Simulation summary

the cadmium beryllium fluoride CdBeF₄ (I4₁/amd, no. 141) was studied in r2SCAN, where its total magnetic moment per atom equals 0.0 μB per atom.
Within r2SCAN, a (211)-oriented surface of zirconium niobium silicide Zr₂NbSi₂ (P4/mbm, no. 127) is found to have a work function of 3.9 eV.
Within r2SCAN, the (20-1) surface of HfZr2Ni2 (C2/m) (no spin) is found to have a work function of 3.2 eV.
Within r2SCAN, the strontium titanium oxide Sr₄TiO₆ (I4/mmm, no. 139) is found to have a weighted surface energy γ̄ (Wulff shape) of 0.77 J/m², a Wulff area fraction of the main facet family of 50 %, an ECS flatness of 1.07, an elongation ratio of the Wulff shape of 1, an equilibrium crystal shape (ECS) sphericity Ψ of 0.84 and a formation energy ΔEf for a 5 nm crystallite of -3.097 eV per atom.